Simulation summary

formula	case	functional	remark	result
CH₃C(CH₃)NCCH₃ adspecies on the Al termination of CuAl₂(001) (theta phase)	-	rev-vdW-DF2	-	shortest bond from adsorbate C to surface Al 2.04 Å; shortest bond from adsorbate N to surface Al 2.01 Å; longest C-C bond length within the adsorbate 1.53 Å; longest C-N bond length within the adsorbate 1.45 Å
CH3CCCCH3 adsorbed on Al/Ni-terminated NiAl(110)	-	rev-vdW-DF2	-	shortest bond from adsorbate C to surface Al 2.02 Å; shortest bond from adsorbate C to surface Ni 2.04 Å; longest C-C bond length within the adsorbate 1.51 Å
CCCCC on the mixed aluminum/rhodium-terminated RhAl (110) surface	-	rev-vdW-DF2	-	shortest bond from adsorbate C to surface Al 1.92 Å; shortest bond from adsorbate C to surface Rh 2.10 Å; longest C-C bond length within the adsorbate 1.31 Å
CHCHCHCC adsorbate on RuAl(100), Al-terminated	-	rev-vdW-DF2	-	shortest bond from adsorbate C to surface Al 1.99 Å; shortest bond from adsorbate C to surface Ru 2.41 Å; longest C-C bond length within the adsorbate 1.45 Å; longest C-H bond length within the adsorbate 1.11 Å
cyclo[CH₂CH₂CH₂CH₂CH₂CH] adsorbate on the Al-terminated (110) surface of Al₃Ti	-	rev-vdW-DF2	-	shortest bond from adsorbate C to surface Al 2.05 Å; C-C bond length within the adsorbate 1.53 Å
GaEt3 adsorbed on bare α-Al2O3(0001)	undissociated, 0.73 molecules/nm²	r²SCAN+rVV10	at best metastable, as a reacted form is lower in r2SCAN+rVV10	shortest bond from adsorbate C to surface Al 2.07 Å; shortest bond from adsorbate Ga to surface O 2.02 Å; largest change in Ga-C bond length on adsorption 0.322 Å; largest change in C-H bond length on adsorption 0.017 Å; largest change in C-C bond length on adsorption 0.010 Å
C adatom on Al/Sc-terminated Al₃Sc(111)	-	rev-vdW-DF2	an adsorbed atom has sunk below the surface	shortest bond from adsorbate C to surface Al 2.06 Å; shortest bond from adsorbate C to surface Sc 2.13 Å
CH₃CH(CH)CH₃ adsorbed on an aluminum-terminated γ-TiAl(110) slab	-	rev-vdW-DF2	-	shortest bond from adsorbate C to surface Al 2.21 Å; shortest bond from adsorbate C to surface Ti 2.28 Å; shortest bond from adsorbate H to surface Ti 1.98 Å; C-H bond length within the adsorbate 1.16 Å; longest C-C bond length within the adsorbate 1.57 Å
CH₃C(CH)N adsorbate on Al₃Ta(110), Al-terminated	-	rev-vdW-DF2	-	shortest bond from adsorbate C to surface Al 2.12 Å; shortest bond from adsorbate N to surface Al 1.97 Å; shortest bond from adsorbate N to surface Ta 2.27 Å; C-H bond length within the adsorbate 1.10 Å; longest C-C bond length within the adsorbate 1.51 Å; C-N bond length within the adsorbate 1.38 Å